Calculated properties

r²SCAN+rVV10 run on HfCrRuAl (space group No. 216), Ti at the Cr position, substitution level 1/8 finished: substitution energy E_sub = 0.60 eV
GAM run on Hf₂MnFeIr₂Al₂ (space group No. 115), Zn at the Mn position, substitution level 1/4 (remark: doubtful: it includes the strain energy of another functional's geometry) finished: substitution energy E_sub = 0.04 eV
r²SCAN run on Mg₃Cd₂HgS₆ (space group No. 8), Au at the Cd position (site 2 of 2), substitution level 1/6 finished: substitution energy E_sub = 2.78 eV
GGA-PBEsol run on Ca₂Cu₃Ga₂ (space group No. 12), Zn at the Ga position, substitution level 1/8 finished: substitution energy E_sub = 0.46 eV
r²SCAN+rVV10+SOC run on Pd₃AuSn₂Sb₆ (space group No. 148), Ag at the Pd position, substitution level 1/6 (remark: doubtful: it includes the strain energy of another functional's geometry) finished: substitution energy E_sub = 1.45 eV
r²SCAN run on NiSeO₄ (space group No. 63), Nb at the Se position, substitution level 1/6 finished: substitution energy E_sub = -5.95 eV
GGA-PBEsol run on TiSn₃S₇Se (space group No. 160), Al at the Sn position, substitution level 1/6 finished: substitution energy E_sub = -0.83 eV
vdW-DF-cx run on cubic CaSiO₃ perovskite (space group No. 221), Co at the Ca position, substitution level 1/7 (remark: doubtful: it includes the strain energy of another functional's geometry) finished: substitution energy E_sub = 7.93 eV
GGA-PBEsol run on ferroelectric LiNbO₃ (space group No. 161), H at the Li position, substitution level 1/14 (remark: doubtful: the cell isn't fully relaxed) finished: substitution energy E_sub = 2.25 eV
SevenNet-l3i5 (machine-learned potential) run on GaS (space group No. 166), Cd at the Ga position, substitution level 1/14 (remark: doubtful: it includes the strain energy of another functional's geometry) finished: substitution energy E_sub = 0.95 eV
r²SCAN+SOC run on TiV (space group No. 129), Nb at the Ti position, substitution level 1/16 finished: substitution energy E_sub = -0.06 eV
HSE run on HfNi₂Si₂ (space group No. 139), K at the Hf position, substitution level 1/5 finished: substitution energy E_sub = 4.56 eV
r²SCAN run on In2AlSb3 (space group Cmc21), Mg substituting for Al, 1 in 4 (remark: doubtful: it includes the strain energy of another functional's geometry) finished: substitution energy E_sub = -0.85 eV
r²SCAN run on Mg₂Ir₅ZnB₂ (space group No. 127), Cu at the Ir position (14-fold site), substitution level 1/20 (remark: doubtful) finished: substitution energy E_sub = 0.56 eV
HSE run on rhombohedral Al₄C₃, Se at the C position (5-fold site), substitution level 1/27 finished: substitution energy E_sub = 3.32 eV
PET-OMat-S (machine-learned potential) run on Mg₂Rh₅GaB₂ (space group No. 127), Sn at the Ga position, substitution level 1/4 finished: substitution energy E_sub = 0.67 eV
DFT-LDA run on AlB2-type HfB2 (space group P6/mmm), Cd substituting for Hf, 1 in 8 (remark: doubtful: it includes the strain energy of another functional's geometry) finished: substitution energy E_sub = 6.18 eV
PET-OMat-S (machine-learned potential) run on δ-WN (space group No. 187), Ni at the W position, substitution level 1/18 finished: substitution energy E_sub = -0.66 eV
GGA-PBEsol run on Cs2NaErF6 (space group I4/mmm), K substituting for Cs, 1 in 6 (remark: not the ground state; doubtful: the cells may be in different spin or electronic states, so their differences needn't come from the stated change) finished: substitution energy E_sub = -0.22 eV
AM05 run on TiTaGe (space group P31m), Zr substituting for Ti, 1 in 9 (remark: doubtful: it includes the strain energy of another functional's geometry) finished: substitution energy E_sub = 0.64 eV
r²SCAN+rVV10 run on ZrW2O8 (space group Pmn21), Ta substituting for Zr, 1 in 4 finished: substitution energy E_sub = 2.81 eV
HSE run on Cd₅ZnS₆ (space group No. 146), I at the S position (site 4 of 4), substitution level 1/12 (remark: doubtful: it includes the strain energy of another functional's geometry) finished: substitution energy E_sub = 1.75 eV
HSE run on Hf₄NiGe₄ (space group No. 12), Zr at the Hf position (14-fold site), substitution level 1/12 (remark: doubtful: it includes the strain energy of another functional's geometry) finished: substitution energy E_sub = -0.33 eV
HSE run on TiCoPdGa (space group I-4m2), Zn substituting for Ga, 1 in 8 finished: substitution energy E_sub = 0.51 eV
HSE run on BeSnPAs (space group No. 9), Al at the Be position, substitution level 1/8 (remark: doubtful: it includes the strain energy of another functional's geometry) finished: substitution energy E_sub = 0.63 eV
SevenNet-0 (machine-learned potential) run on Cr3Si-type Ti₃Pt, Mo at the Ti position, substitution level 1/24 finished: substitution energy E_sub = -0.12 eV
r²SCAN+D3(BJ) run on Hf₄ZnGeC₂ (space group No. 187), Sc at the Hf position (site 2 of 2), substitution level 1/16 finished: substitution energy E_sub = 0.22 eV
r²SCAN-L run on Sr2Ag4GaSn3 (space group C222), Sb substituting for Sn (4-fold site), 1 in 9 (remark: doubtful: it includes the strain energy of another functional's geometry) finished: substitution energy E_sub = -0.27 eV
rVV10 run on CaMg₄Rh (space group No. 51), Ag at the Mg position (6-fold site), substitution level 1/16 (remark: doubtful: it includes the strain energy of another functional's geometry) finished: substitution energy E_sub = 0.01 eV
PET-OMAD-S (machine-learned potential) run on ZnSiPAs (space group No. 24), Bi at the P position, substitution level 1/8 finished: substitution energy E_sub = 1.64 eV
PET-OMAD-S (machine-learned potential) run on Zr₂NbSe₆, As at the Se position (next to 1 Nb and 2 Zr) in a sheet, substitution level 1/18 finished: substitution energy E_sub = 1.39 eV
r²SCAN run on ZrWCoSi₂ (space group No. 119), Mo at the W position, substitution level 1/5 (remark: doubtful) finished: substitution energy E_sub = -0.43 eV